NaPF<sub>6</sub> (space group P6<sub>3</sub>22) | r2SCAN, of the electrons alone, at long wavelengths | birefringence magnitude: 0.009 | refraction index: 1.273
Nb<sub>2</sub>Sn<sub>3</sub>CdBa<sub>6</sub>O<sub>18</sub> (space group I4mm) | DFT (r2SCAN) (remark: or more) | m<sub>h</sub>* along the heaviest direction: 50 m_e
theta-TaN (space group P-6m2) | hybrid DFT (HSE06) | calculated band gap E<sub>g</sub>: 0.00 eV [measured: TaN (ε, hexagonal, P-62m): band gap = 0 eV (a metal, no gap)]
MoAlO<sub>4</sub> (space group C2/m) | r2SCAN+D4 (remark: without LO-TO splitting) | highest-frequency Γ mode without LO–TO splitting: 879 cm⁻¹